Computed values

low-density amorphous InGaZnO4 (4.75 g/cm³), Zn atom (bonded to 3 O at 1.86 to 1.96 Å), defect-free, quenched sample 4 / r²SCAN (remark: such values missed their lab check; a learned potential made the glass) / ⁶⁷Zn quadrupolar coupling constant C_Q 49.5 MHz / EFG tensor asymmetry 0.45
non-crystalline In–Ga–Zn oxide with [In]:[Ga]:[Zn] = 1:3:6, Zn atom (bonded to 4 O; 2.54 Å from the defect) at an O vacancy (charge +2; the missing O was bonded to 1 Ga and 3 Zn; nearest metals Zn at 2.1 Å, Ga at 2.3 Å, Zn at 2.5 Å, Zn at 2.6 Å and Zn at 3.1 Å) / LAK on r²SCAN geometries (remark: such values missed their lab check; a learned potential made the glass; includes a lasting rearrangement of the glass) / ⁶⁷Zn quadrupolar coupling constant C_Q 32.1 MHz
non-crystalline In–Ga–Zn oxide with [In]:[Ga]:[Zn] = 1:1:2, Zn atom (bonded to 4 O at 1.88 to 2.07 Å), defect-free, quenched sample 2 / r²SCAN with semicore states (remark: such values missed their lab check; a learned potential made the glass) / ⁶⁷Zn quadrupolar coupling constant C_Q 23.5 MHz
non-crystalline In–Ga–Zn oxide with [In]:[Ga]:[Zn] = 1:1:4, Zn atom (bonded to 4 O; 3.55 Å from the defect) at interstitial H (charge -1; as H on metal; nearest metals Zn at 1.7 Å, In at 1.9 Å, Zn at 2.5 Å, In at 2.9 Å and Zn at 3.2 Å) / LAK on r²SCAN geometries (remark: such values missed their lab check; a learned potential made the glass; usually not the lowest form at this charge) / ⁶⁷Zn quadrupolar coupling constant C_Q -34.9 MHz
non-crystalline In–Ga–Zn oxide with [In]:[Ga]:[Zn] = 10:1:1, Zn atom (bonded to 5 O; 2.34 Å from the defect) at an O vacancy holding two H (charge +2; as one H on metal and a hydroxyl; the missing O was bonded to 2 In, 1 Ga and 1 Zn; nearest metals In at 2.1 Å, Zn at 2.2 Å, In at 2.2 Å, Ga at 2.4 Å and Ga at 3.7 Å) / r²SCAN (remark: such values missed their lab check; a learned potential made the glass) / ⁶⁷Zn quadrupolar coupling constant C_Q 10.7 MHz / EFG tensor asymmetry 0.82
non-crystalline In–Ga–Zn oxide with [In]:[Ga]:[Zn] = 3:1:1, Zn atom (bonded to 4 O; 3.83 Å from the defect) at interstitial H (charge +1; as a hydroxyl; nearest metals In at 2.6 Å, In at 2.6 Å, In at 3.0 Å, Ga at 3.2 Å and In at 3.8 Å) / LAK on r²SCAN geometries (remark: such values missed their lab check; a learned potential made the glass) / ⁶⁷Zn quadrupolar coupling constant C_Q 33.1 MHz
amorphous In-Ga-Zn oxide (In:Ga:Zn = 5:1:6), Zn atom (bonded to 4 O at 1.90 to 2.01 Å) (the higher in coupling of 2 such), defect-free, quenched sample 4 / LAK on r²SCAN geometries (remark: such values missed their lab check; a learned potential made the glass) / ⁶⁷Zn quadrupolar coupling constant C_Q 15.1 MHz
indium zinc oxide (amorphous, 1 In per 3 Zn), Zn atom (bonded to 4 O; 3.41 Å from the defect) at an O vacancy holding two H (charge +2; as one H on metal and a hydroxyl; the missing O was bonded to 2 In and 2 Zn; nearest metals Zn at 1.8 Å, Zn at 2.3 Å, In at 2.5 Å, In at 2.6 Å and Zn at 2.8 Å) / HSE06 on r²SCAN geometries (remark: such values missed their lab check; a learned potential made the glass) / ⁶⁷Zn quadrupolar coupling constant C_Q 36.0 MHz
amorphous In-Ga-Zn oxide (In:Ga:Zn = 4:2:3), Zn atom (bonded to 4 O at 1.96 to 2.03 Å), defect-free, quenched sample 5 / r²SCAN (remark: such values missed their lab check; a learned potential made the glass) / ⁶⁷Zn quadrupolar coupling constant C_Q -12.9 MHz / EFG tensor asymmetry 0.65
gallium zinc oxide (amorphous, 1 Ga per 5 Zn), Zn atom (bonded to 4 O; 3.73 Å from the defect) at an O vacancy holding one H (charge -1; as H on metal; the missing O was bonded to 4 Zn; nearest metals Zn at 1.4 Å, Zn at 1.6 Å, Zn at 1.8 Å, Zn at 2.2 Å and Zn at 3.6 Å) / LAK on r²SCAN geometries (remark: such values missed their lab check; a learned potential made the glass; metals trap two of the electrons, and in HSE06 such forms are almost never as stable as charge +1) / ⁶⁷Zn quadrupolar coupling constant C_Q 19.6 MHz
gallium zinc oxide (amorphous, 5 Ga per 1 Zn), Zn atom (bonded to 3 O; to 4 O without the defect; 3.30 Å from the defect) at interstitial H (charge -1; as H on metal; nearest metals Ga at 1.5 Å, Ga at 1.8 Å, Ga at 3.0 Å, Ga at 3.1 Å and Ga at 3.2 Å) / r²SCAN (remark: such values missed their lab check; a learned potential made the glass; usually not the lowest form at this charge) / ⁶⁷Zn quadrupolar coupling constant C_Q 43.2 MHz / EFG tensor asymmetry 0.52
amorphous In-Zn oxide (In:Zn = 1:5), Zn atom (bonded to 4 O; 2.26 Å from the defect) at an O vacancy holding one H (charge +1; as H on metal; the missing O was bonded to 1 In and 4 Zn; nearest metals Zn at 1.8 Å, Zn at 2.2 Å, In at 2.2 Å, Zn at 2.6 Å and Zn at 2.7 Å) / r²SCAN (remark: such values missed their lab check; a learned potential made the glass; the sign means little, as η is near 1) / ⁶⁷Zn quadrupolar coupling constant C_Q 9.0 MHz / EFG tensor asymmetry 0.97
amorphous In-Ga-Zn oxide (In:Ga:Zn = 2:1:1), Zn atom (bonded to 4 O; to 5 O without the defect; 2.57 Å from the defect) at an O vacancy holding one H (charge -1; as H on metal; the missing O was bonded to 1 Ga and 2 Zn; nearest metals Zn at 1.6 Å, Ga at 1.6 Å, Zn at 2.2 Å, Zn at 2.6 Å and In at 3.3 Å) / LAK on r²SCAN geometries (remark: such values missed their lab check; a learned potential made the glass; the structure isn't a minimum in HSE06; it may ionize in a larger cell; metals trap two of the electrons, and in HSE06 such forms are almost never as stable as charge +1) / ⁶⁷Zn quadrupolar coupling constant C_Q -20.6 MHz
non-crystalline In–Ga–Zn oxide with [In]:[Ga]:[Zn] = 2:1:3, Zn atom (bonded to 4 O at 1.90 to 2.11 Å), defect-free, quenched sample 1 / r²SCAN with semicore states (remark: such values missed their lab check; a learned potential made the glass) / ⁶⁷Zn quadrupolar coupling constant C_Q 25.4 MHz
non-crystalline In–Ga–Zn oxide with [In]:[Ga]:[Zn] = 2:1:2, Zn atom (with a share of the trapped electrons; neighbours O at 1.96, 1.99 and 2.08 Å; nearest metal Zn at 2.46 Å; 2.44 Å from the defect) at interstitial H (charge -1; as a hydroxyl; nearest metals Ga at 2.4 Å, Zn at 2.4 Å, Zn at 2.6 Å, Zn at 2.7 Å and Zn at 2.9 Å) / LAK on r²SCAN geometries (remark: such values missed their lab check; a learned potential made the glass; metals trap two of the electrons, and in HSE06 such forms are almost never as stable as charge +1; includes a lasting rearrangement of the glass) / ⁶⁷Zn quadrupolar coupling constant C_Q 25.0 MHz / EFG tensor asymmetry 0.06
amorphous Ga-Zn oxide (Ga:Zn = 2:1), Zn atom (bonded to 4 O and 1 H; to 4 O without the defect; 1.92 Å from the defect) at interstitial H (charge -1; as H on metal; nearest metals Zn at 1.7 Å, Zn at 1.8 Å, Zn at 1.9 Å, Ga at 3.1 Å and Ga at 3.5 Å) / HSE06 on r²SCAN geometries (remark: such values missed their lab check; a learned potential made the glass; usually not the lowest form at this charge; includes a lasting rearrangement of the glass) / ⁶⁷Zn quadrupolar coupling constant C_Q -19.2 MHz
gallium zinc oxide (amorphous, 1 Ga per 1 Zn), Zn atom (bonded to 4 O at 1.90 to 2.06 Å), defect-free, quenched sample 2 / r²SCAN with semicore states (remark: such values missed their lab check; a learned potential made the glass) / ⁶⁷Zn quadrupolar coupling constant C_Q 22.2 MHz